{"compound": "the reaction HCOOH* → COOH* + H* on Ru(10-15) precovered with 1.8 PhEt per nm²", "system": "1.69 nm² cell, PhEt: ethylbenzene", "method": "r2SCAN+rVV10//rev-vdW-DF2", "remark": "the same calculation in rev-vdW-DF2 missed its lab check on clean surfaces' barriers; any barrier to entering the layer is left out; the saddle is mainly another motion than the bond's breaking", "apparent activation barrier, referenced to the gas-phase reactant [eV]": -1.24}
{"compound": "ZrSiO4", "space_group": "I41/amd, No. 141", "system": "F-for-O substitution adjacent to an interstitial H atom (F(O)–H(i)), charge +1, spin 1/2, about C1 symmetry, nucleus: Zr with 7 O at 2.12 to 2.49 Å and 1 F at 2.35 Å, with the most spin", "method": "DD-PBE0 on HSE06 geometries", "remark": "hardly checked against measurements for such a metal; this charge is never the stable one; the orbital term is left out, and may be large; the isotropic part lacks core polarization", "b(⁹¹Zr) (axial hf coupling, A∥ = a + 2b) [MHz]": 27.4}
{"compound": "amorphous indium zinc oxide with an atomic In:Zn ratio of 1:1", "system": "O atom (neighbours Zn at 1.89 Å (which has 4 O), Zn at 1.96 Å (4 O), In at 2.11 Å (5 O)), defect-free, quenched sample 7, 1 eV broadening, energy scale calibrated to ZnO's measured peak", "method": "r2SCAN with a full core hole", "remark": "such values missed their lab check; a learned potential made the glass", "rising-edge energy at 0.25 Mb in the O K-edge absorption spectrum [eV]": 531.25, "O K-edge XAS centroid (528–548 eV) [eV]": 538.41, "O K-edge XANES peak energy (peak 1 of 4) [eV]": 533.2, "O K-edge absorption peak energy (2nd of 4 peaks) [eV]": 537.3, "E_peak (O K-edge absorption, peak 3 of 4) [eV]": 543.6, "O K-edge NEXAFS peak position (4th of 4) [eV]": 545.8}
{"compound": "wurtzite AlN", "space_group": "P63mc, No. 186", "system": "B-for-Al substitution adjacent to a C-for-N substitution (BAl–CN), charge 0, C1 but nearly Cs symmetry", "method": "DFT (r2SCAN)", "B–C bond length at the defect [angstrom]": 1.647, "total magnetic moment (spin contribution) [Bohr magnetons]": 1}
{"compound": "the aqueous cleavage of the In-O bond of In(OH)2(H2O)-OSi(OH)3 (a cluster model of a silicate of In) by HF2⁻", "system": "3 further explicit waters, etchant at 1 mol/L, a path on which the metal first binds the new group", "method": "ωB97M-V/C-PCM//B3LYP-D4", "remark": "this method missed its lab check; includes the metal's uptake of water; the metal may hold too few waters; forms with a further bridge, which can be much lower, were left out", "Gibbs free energy of association of the separated reactants into the reactant complex at 25 °C [kJ/mol]": -59.1, "relative Gibbs energy of TS1 (In-F formation, 25 °C, separated reactants taken as zero) [kJ/mol]": -39.2, "ΔG(INT1) at 25 °C relative to separated reactants (scissile bond intact, incoming non-water ligand coordinated to the metal) [kJ/mol]": -80.1, "free energy of the second transition state (formation of the In–F bond) relative to the isolated reactants at 25 °C [kJ/mol]": -52.1, "relative free energy of the bond-intact second intermediate bearing a new non-aqua ligand on the metal (25 °C, sum of isolated reactants set to zero) [kJ/mol]": -86.5, "Gibbs free energy of TS3 (2 H transfers) relative to the separated reactants at 25 °C [kJ/mol]": -62.6}
{"compound": "zinc blende Zn0.67Mg0.33O with Li on 4.17% of the cation sites and compensating vacancies on 2.08% of the O sites", "system": "stress-free, one quasi-random Zn30Mg16Li2O47 cell", "method": "r2SCAN+rVV10", "remark": "not checked against measurements", "lattice parameter a [angstrom]": 4.546}
{"compound": "O interstitial near the amorphous Al2O3/monolayer MoS2 interface", "system": "0.2 Å into the monolayer MoS2 from interface 1, bonded to 1 S at charge 0, bonded to 1 Al + 1 S at charge -2", "method": "r2SCAN+rVV10", "remark": "one site in one model; one charge is only metastable; includes a wider rearrangement of the stack; not converged with the cell's size; the same calculation in HSE06 missed its lab check", "energy separation from the monolayer MoS2 VBM up to the (0/-1) transition level [eV]": 1.86, "energy separation from the monolayer MoS2 VBM up to the (-1/-2) transition level [eV]": 1.84}
{"compound": "otherwise H-covered Si(001) with a (2×1) reconstruction", "system": "reaction B(CH3)3(g) → B(CH3)2* + CH3* (dissociative adsorption) at neighbouring atoms of two dimers in one row (bare Si and bare Si), 2.36 nm² cell", "method": "RPBE//r2SCAN+rVV10", "remark": "not checked against measurements", "adsorption energy prior to reaction, negative for binding [eV]": 0.16, "energy change on going from the separated reactants to the product [eV]": -1.58}